First-principles data

According to DFT (r2SCAN), cubic MgCaScIn (space group F4̄3m) has a density of 3.679 g/cm³, a mean distance to the nearest neighbour of 3.203 Å, a lattice constant a of 7.397 Å and a mean distance from the Ca site to its 8 nearest neighbours of 3.203 Å.
According to hybrid DFT (HSE06), tetragonal AlSb (space group P4₂/mnm) has a density of 3.998 g/cm³, a mean distance to the nearest neighbour of 2.659 Å, a lattice constant a of 7.516 Å, a lattice constant c of 4.375 Å and a mean distance from the Sb site to its 4 nearest neighbours of 2.675 Å. In experiments on AlSb (cubic, F-43m), the density is 4.26 g/cm³ (298 K).